Calculated properties

formula; case; method; remark; Fermi-referenced Ti 2p3/2 XPS binding energy calibrated to a single measured peak [eV]
bare TiN(100) surface; "surface Ti atom (bonded to 5 N, and to O of the adsorbate; level with the adsorbate-free surface's top heavy atom; one of 2 alike) beside reacted HCOOH (split into CHO2 (on Ti) and H (on N)), at a coverage of 0.86/nm²"; RPBE ΔSCF on r2SCAN+rVV10 geometries; "its lab check passed, but had no case like this; its calibration, in a metal, may not carry over; other products may be lower"; 454.96
bare (001) surface of C54-TiSi2; "surface Ti atom (bonded to 8 Si, and to N of the adsorbate; 0.1 Å above the adsorbate-free surface's top heavy atom) beside intact adsorbed NMe3, at a coverage of 0.64/nm²"; RPBE ΔSCF on r2SCAN+rVV10 geometries; "its lab check passed, but had no case like this; the thin slab distorts; the surface is metastable, as it has a lower form; its calibration, in a metal, may not carry over"; 454.07